Computed values

GLLB-SC predicts that orthorhombic CsZnInAs2 (#62) has a calculated ΔEg (smallest vertical gap minus band gap, GLLB-SC) of 0.00 eV.

GLLB-SC predicts that wurtzite AlSb has a calculated ΔEg (smallest vertical gap minus band gap, GLLB-SC) of 0.00 eV.